When Al impurity at the (11-24) symmetric tilt boundary with [1-100] tilt axis in hexagonal close-packed Ru (on a Ru site at a distance of 1.2 Å from the grain boundary plane, 1 solute atom per 0.65 nm² of boundary) is calculated with r²SCAN (remark: this method missed its lab check), the E$_{seg}$ relative to a substitutional site in bulk Ru (negative if bound) is -0.52 eV.